| Crystal | Symmetry | Case | Theory | Remark | Result | observed |
|---|---|---|---|---|---|---|
| tetragonal BeAg2SiTe4 | I-4 | - | DFT (PBEsol) | doubtful | average electronic part of the relative permittivity 11.04; directionally averaged lattice thermal conductivity κ_L at room temperature 2.335 W/(m K); κ_L (⊥ c, 300 K) 2.432 W/(m K); lattice thermal conductivity parallel to c (300 K) 2.140 W/(m K); isotopically pure lattice thermal conductivity κ_pure at room temperature, averaged over x, y and z 2.359 W/(m K); directionally averaged long-wavelength refractive index 3.322 | - |
| rhombohedral CaAl2ZrO6 | R3 | - | SG4 | - | average electronic part of the relative permittivity 4.181; directionally averaged long-wavelength refractive index 2.045; Δn (n_e − n_o) -0.068 | - |
| tetragonal Cs2SeI4 | I4/mmm | +1.2% isotropic strain within the (001) plane | SOGGA | - | average electronic part of the relative permittivity 3.673; directionally averaged long-wavelength refractive index 1.916 | - |
| cubic NaLi3Br4 | Pm-3m | - | DFT (PBEsol) | - | average electronic part of the relative permittivity 3.356; directionally averaged long-wavelength refractive index 1.832; Δn (n_e − n_o) 0.000 | - |
| tetragonal Cs2GeCl5I | I4mm | +1.5% isotropic strain within the (110) plane | DFT (PBEsol) | doubtful | average electronic part of the relative permittivity 3.354; directionally averaged long-wavelength refractive index 1.831 | - |
| cubic Cu3As | Pm-3m | - | DFT (r2SCAN) | doubtful | average electronic part of the relative permittivity 7.726; directionally averaged long-wavelength refractive index 2.780 | - |
| Lu4Cu4O4SSe3 | P4mm | - | DFT (PBEsol) | doubtful | average electronic part of the relative permittivity 8.280; directionally averaged lattice thermal conductivity κ_L at room temperature 1.983 W/(m K); κ_L (⊥ c, 300 K) 2.632 W/(m K); lattice thermal conductivity parallel to c (300 K) 0.685 W/(m K); isotopically pure lattice thermal conductivity κ_pure at room temperature, averaged over x, y and z 1.992 W/(m K); directionally averaged long-wavelength refractive index 2.878 | - |
| rhombohedral MgGa2HfO6 | R3 | - | EV93 | - | average electronic part of the relative permittivity 3.996; directionally averaged long-wavelength refractive index 1.999; Δn (n_e − n_o) -0.045 | - |
| monoclinic Sr6Sb2AsBr3 | C2/m | - | r2SCAN+D3(BJ) | - | average electronic part of the relative permittivity 5.390; directionally averaged long-wavelength refractive index 2.321 | - |
| tetragonal CsK4CuO2Se | P4/mmm | uniaxial [001] strain of +1.5% | DFT (PBEsol) | doubtful | average electronic part of the relative permittivity 3.469; directionally averaged long-wavelength refractive index 1.863 | - |
| triclinic CsKSb2SSe3 | P1 | - | DFT (PBEsol) | - | average electronic part of the relative permittivity 5.841; directionally averaged long-wavelength refractive index 2.417 | - |
| scheelite-type ScVO4 | I41/a | +2% biaxial strain in the (110) plane | r2SCAN+D3(BJ)-ATM | - | average electronic part of the relative permittivity 5.505; directionally averaged long-wavelength refractive index 2.346 | - |
| orthorhombic Sr2TaNO3 | Cmcm | -2.4% isotropic strain within the (010) plane | DFT (r2SCAN) | doubtful | average electronic part of the relative permittivity 5.131; directionally averaged long-wavelength refractive index 2.265 | - |
| triclinic Au4Se4Br3F | P1 | - | DFT (r2SCAN) | doubtful | average electronic part of the relative permittivity 7.565; directionally averaged long-wavelength refractive index 2.750 | - |
| LiCl | P63/mmc | - | DFT (PBEsol) | - | average electronic part of the relative permittivity 2.645; directionally averaged long-wavelength refractive index 1.626; Δn (n_e − n_o) 0.060 | LiCl (Fm-3m): electronic permittivity = 2.76 (square of refractive index, labelled sodium D line), refractive index = 1.662 (at 589 nm, 298 K) |
| tetragonal RbMgSb | P4/nmm | at p = 1 GPa | DFT (PBEsol) | doubtful | average electronic part of the relative permittivity 7.657; directionally averaged long-wavelength refractive index 2.767 | - |